1. hydroxyl-terminated monoclinic ZrO₂ (1̄11) (terminal OH: 2.3 nm⁻², bridging OH: 2.3 nm⁻², H₂O: 2.3 nm⁻²), surface Zr atom (bonded to 6 O; 2.1 Å below the surface's top heavy atom; one of 3 alike): PBEsol ΔSCF on r2SCAN+rVV10 geometries (remark: its lab check passed, but had no case like this; its calibration, in a metal, may not carry over; less sure for a transition metal in a compound) EB(Zr 3d5/2) (E_vac = 0, calibrated to one experimental line) 186.08 eV
2. α-cristobalite SiO₂(101) surface with 4.9 single silanol groups per nm², Zr atom (in C16H42N4Zr; bonded to 4 N, and to O of the surface) of reacted Zr(NEt2)4 (turned into C16H42N4Zr (with H2 from the slab, on O)), coverage 0.61 per nm²: HSE06 ΔSCF on r2SCAN+rVV10 geometries (remark: its lab check passed, but had no case like this; its calibration, in a metal, may not carry over; other products may be lower; less sure for a transition metal in a compound) BE(Zr 3d5/2) relative to E_vac of the surface prior to adsorption (single-line experimental calibration) 187.00 eV